DFT results

1. isolated Fe(ads) at step B (triangular microfacet) of Ag(111): r2SCAN+rVV10 distance to the nearest Ag atom (at the step's foot) 2.56 Å, Bader charge (at the step's foot) 0.41 e, magnitude of its Hirshfeld spin moment (at the step's foot) 3.37 μB
2. single Co atom adsorbed on a pseudomorphic Ag bilayer on Pt(111): PBEsol (remark: the added element's arrangement is assumed) distance to the nearest Ag atom (at its lowest site) 2.52 Å, height above the clean surface's outermost atom (at its lowest site) 1.90 Å, Bader charge (at its lowest site) 0.25 e, magnitude of its Hirshfeld spin moment (at its lowest site) 2.13 μB, energy in the hcp hollow less that in the fcc hollow 0.014 eV